Calculated properties

When PrB4 (P4/mbm, no. 127) is calculated with DFT (PBEsol), the density of states within about 0.4 eV of the Fermi level is 1.277 states/eV per atom, the spin polarisation near the Fermi level is 82.22 % and the largest spin moment on one atom is 1.722 μB.
When Co8Li3ZnGe4 (I4/mmm, no. 139) is calculated with HSE06 hybrid DFT, the density of states within about 0.4 eV of the Fermi level is 0.230 states/eV per atom.